A neutral O interstitial in YSO (space group Cmce) (36-atom cell, from the pure elements) was studied in r²SCAN+rVV10, where its formation energy equals -0.87 eV.